DFT results

SmRhSn in P-62m by r²SCAN -> mean imaginary part of the interband dielectric function from 800 to 2500 nm 19
SrTe3 in P4/mmm by r²SCAN+rVV10 -> reflectance at 450 nm 61 %, reflectance at 550 nm 85 %, reflectance at 633 nm 92 %, reflectance at 650 nm 93 %
La6ZnSb2 in P-62m by r²SCAN+rVV10 -> average La Bader charge 0.90 e, average Zn Bader charge -1.69 e, average Sb Bader charge -1.84 e
MoRh5Zn4 in P4/mmm by r²SCAN -> ε2 at 3 eV excluding the intraband (Drude) term 15, ε2 at 5 eV excluding the intraband (Drude) term 6.2
VRhIr2 in Ama2 by r²SCAN -> elastic constant C44 198 GPa, elastic constant C55 143 GPa, elastic constant C66 150 GPa
Rb3Dy2TmS6 in C2/m by r²SCAN+rVV10 -> electron m* (∥ a) 0.48 m0, electron m* (∥ b) 0.48 m0, conduction-band effective mass normal to the (001) plane 0.66 m0
LiFeAlF6 in P42nm by r²SCAN+U -> energy above hull (E_hull) 0.0 meV per atom, volumetric mass density 3.58 g/cm^3
Co(NO3)2·2H2O in P21/c by r²SCAN+U+rVV10 -> electric field gradient Vzz at Co 10.0 ×10²¹ V/m², electric field gradient asymmetry η at the cobalt nucleus 0.74, abs(CQ) for Co 102 MHz, highest Co NQR frequency 20.5 MHz, electric field gradient Vzz at N -0.78 ×10²¹ V/m², electric field gradient asymmetry η at the nitrogen nucleus 0.85
Ca3CdCl8 in R-3m by r²SCAN+rVV10 -> E(VB) − E(VB−1) 0.00 eV
Ca3Mg in P63/mmc by r²SCAN -> calcium 3d density of states at the Fermi energy per eV per calcium atom 0.98
LaPtGeSi2 in I4mm by r²SCAN -> atomic volume 19 Å³ per atom
La3TiIn12 in P4/mmm by r²SCAN -> G 27.6 GPa, E-modulus 71.0 GPa, Poisson ratio (ν) 0.29, volumetric mass density 7.45 g/cm^3, bulk modulus −V(∂P/∂V) 55.3 GPa, AU 0.09
RbK2GdV2O8 in P-3m1 by r²SCAN -> abs(CQ) for K 1.01 MHz, highest K NQR frequency 0.506 MHz, electric field gradient Vzz at Gd -4.74 ×10²¹ V/m², electric field gradient asymmetry η at the gadolinium nucleus 0.00, abs(CQ) for Gd 146 MHz, highest Gd NQR frequency 72.8 MHz
Hf2TiPd4Sb4 in I-42m by r²SCAN -> 5d-projected electron count per Hf site in the occupied bands 3.0, occupied Hf 5d band center relative to the valence band maximum -2.75 eV, 3d-projected electron count per Ti site in the occupied bands 2.8, occupied Ti 3d band center relative to the valence band maximum -1.84 eV, 4d-projected electron count per Pd site in the occupied bands 9.2, occupied Pd 4d band center relative to the valence band maximum -4.02 eV
MgInGa4 in Immm by r²SCAN -> abs(CQ) for In 181 MHz, highest In NQR frequency 29.6 MHz, electric field gradient Vzz at Ga 5.50 ×10²¹ V/m², electric field gradient asymmetry η at the gallium nucleus 0.84, abs(CQ) for Ga 22.7 MHz, highest Ga NQR frequency 12.6 MHz
SrLaCuAlO5 in Pbcm by r²SCAN+U -> electric field gradient Vzz at Sr -7.03 ×10²¹ V/m², electric field gradient asymmetry η at the strontium nucleus 0.24, abs(CQ) for Sr 51.8 MHz, highest Sr NQR frequency 8.60 MHz, electric field gradient Vzz at La -21.3 ×10²¹ V/m², electric field gradient asymmetry η at the lanthanum nucleus 0.09
LaRhAs in I41md by r²SCAN -> electric field gradient Vzz at As -1.78 ×10²¹ V/m², electric field gradient asymmetry η at the arsenic nucleus 0.56, abs(CQ) for As 13.4 MHz, highest As NQR frequency 7.05 MHz
La3Ni4P4 in Immm by r²SCAN -> reflectance at 450 nm 40 %, reflectance at 550 nm 43 %, reflectance at 633 nm 43 %, reflectance at 650 nm 45 %
KCdSn in Imm2 by HSE06 -> computed E_gap 0.0 eV
PbAtBr2 in C2/m by r²SCAN+rVV10 -> E(VB) − E(VB−1) 0.50 eV
LaNiPdGa in P-6m2 by r²SCAN -> density of states at the Fermi level 0.60 per eV per atom
ZnPdF4 in C2/c by r²SCAN -> bulk modulus K 96 GPa
CaCoZn in Cm by r²SCAN -> free-carrier plasma frequency 3.42 eV, RMS Fermi velocity 5.43 ×10⁵ m/s, interconnect figure of merit ρλ 24.8 ×10⁻¹⁶ Ω m², ħω_p,min 1.99 eV, ωp,max 4.25 eV, ρ × λ (best axis) 16.0 ×10⁻¹⁶ Ω m²
Ac2MgSnS6 in P21/c by r²SCAN -> computed E_gap 1.9 eV